compound & space group & system & theory & remark & result \\
\hline
amorphous indium gallium zinc oxide with an atomic ratio of In:Ga:Zn = 3:1:1 & - & O atom (neighbours Ga at 1.87 Å (which has 4 O), In at 2.13 Å (5 O), In at 2.16 Å (5 O)), defect-free quenched configuration #4, spectral broadening 1 eV, measured ZnO peak used as the energy calibration standard & r2SCAN with half a core hole & such values missed their lab check; a learned potential made the glass & leading-edge position of the O K-edge XAS at σ$_{abs}$ = 0.25 Mb 531.98 eV; absorption-weighted mean photon energy ⟨E⟩ at the O K edge from 528 to 548 eV 538.82 eV; position of the 1st of 4 absorption peaks at the O K edge 534.6 eV; O K-edge absorption peak energy (2nd of 4 peaks) 536.0 eV; E$_{peak}$ (O K-edge absorption, peak 3 of 4) 540.5 eV; X-ray absorption peak energy E$_p$ (O K edge, 4th of 4 peaks) 546.8 eV \\
gaseous Mo(N2) & - & name: (dinitrogen)molybdenum & ωB97M-V//ωB97X-D3(BJ) & - & positive-ion energy change on relaxing from the neutral's geometry -0.60 eV; anion energy change on optimisation from the neutral molecule's geometry -0.03 eV \\
a 6-atom Ir cluster on β-Si3N4(10-10) with 4.5 NH2 and 4.5 NH per nm² & - & unreacted with the surface & rev-vdW-DF2 & the same calculation in r2SCAN+rVV10 missed its lab check; may include a change of the surface itself; an atom lies within the surface; the flat form isn't level & energy of the heaped or upright form less the flat-lying form -0.30 eV \\
a shorted capacitor of tetragonal (P4mm) PbTiO3 (001) between SrO-ended SrNbO3(001) electrodes & - & 17 cation planes thick, ending in TiO2, cubic perovskite SrNbO3 strained to fit the film, abrupt single-domain model & RPBE on r2SCAN+rVV10 geometries & not checked against measurements; sensitive to the k-mesh; carriers spilled into the film in r2SCAN+rVV10, so barriers and fields reflect a pinned band edge, not the interface & normal component of the electric field within the film (negative if directed against the polarisation) -1.6 MV/cm \\
monoclinic HfO$_2$ & No. 14 & diffusion of interstitial H, path: the lowest for long-range travel within one plane, charge +1 & HSE06 & not checked against measurements & migration energy 0.53 eV \\
the aqueous cleavage of the Ge-O bond of GeH2(GeH3)-OH (a cluster model of germanium) by F⁻ & - & 3 further explicit waters, etchant at 1 mol/L, associative path & ωB97M-V/SMD//B3LYP-D4 & this method missed its lab check; rough, as its top isn't a saddle & Gibbs free energy barrier at 25 °C (largest rise from the reactants or any preceding minimum) 79.5 kJ/mol; log₁₀(k$_{TST}$/s⁻¹) per bond (25 °C, [etchant] = 1 M) -1.1; log k$_2$ (Eyring, per bond, k$_2$ in M⁻¹ s⁻¹, 25 °C, infinite dilution) -1.1 \\
c-Si & - & In-vacancy complex (In$_\text{Si}$–V$_\text{Si}$), total magnetization (μB): 0 for q = +1, 1 for q = 0 & DD-r2SCAN & it has rearranged away from the named sites; such values missed their lab check & vertical photoluminescence energy for electron capture at charge +1 0.77 eV; vertical photoionisation energy for electron release from charge state 0 0.84 eV; vertical transition energy for radiative hole capture, initial charge state 0 0.31 eV; vertical excitation energy from the VBM to the defect level, initial charge state +1 0.38 eV \\
CH$_2$CHCHCH$_2$O* → CH$_2$CHCHCH$_2$* + O* on Ru(0001) & - & - & rev-vdW-DF2 & - & C-O bond length in the transition state (breaking bond) 1.95 Å; magnitude of the imaginary vibrational wavenumber at the saddle point, slab kept rigid 441 cm⁻¹; q$_{ads}$(TS), net Bader charge -0.89 e; ZPE(TS) − ZPE(reactant state) -0.09 eV \\
amorphous indium-zinc oxide (1:5 In:Zn) & - & O atom (bonded to 4 Zn; 3.02 Å from the defect) at an O vacancy (charge 0; the missing O was bonded to 1 In and 3 Zn; nearest metals Zn at 1.7 Å, Zn at 1.8 Å, Zn at 2.1 Å, In at 2.2 Å and Zn at 2.9 Å) & r2SCAN & not checked against measurements; a learned potential made the glass; it may ionize in a larger cell; with the core hole its sign may differ & ΔE$_B$(O 1s, initial state) with respect to the pristine-film O average -0.02 eV; initial-state contribution to the O 1s binding energy shift, referenced to the same atom with no defect present 0.03 eV \\
SiH$_3$N(C(CH$_3$)(NCH$_3$))(CH$_3$)* → Me-amd* + SiH$_3$* on Ni-terminated δ-Ni$_2$Si(100) (b < a < c) & - & Me-amd: N,N'-dimethylacetamidinate & RPBE//rev-vdW-DF2 & it probably has a faster way to split; only an estimate, as no saddle converged & barrier height from the adsorbed reactant to the transition state 0.87 eV; TS energy vs. gas-phase reactant -0.59 eV \\
gas-phase reaction Cd(OH)2 → Cd(OH) + OH & - & - & a collision-limit estimate on ωB97M(2)//PBE0-D3(BJ) & not checked against measurements & upper limit of log10 k∞ (k∞ in s⁻¹) at 200 °C -20.5; upper limit of log10 k∞ (k∞ in s⁻¹) at 300 °C -13.9; upper limit of log10 k∞ (k∞ in s⁻¹) at 400 °C -9.3 \\
H-covered Si$_{0.5}$Ge$_{0.5}$(100) surface (2×1, 1 H on each dimer atom) & - & etch step (*Ge)2(*SiH)GeH + Br(g) → (*Ge)2(*SiH)Ge• + HBr(g) (Br• taking H), periodic slab with a lateral area of 1.22 nm² & HSE06-D3(BJ)//r2SCAN+rVV10 with a CCSD(T) cluster correction & not checked against measurements; one random arrangement of the alloy; without the halogen atom's spin-orbit coupling & ΔE (separated reactants → separated products) -0.69 eV; relative energy of the adsorbed product state (separated reactants = 0) -0.88 eV \\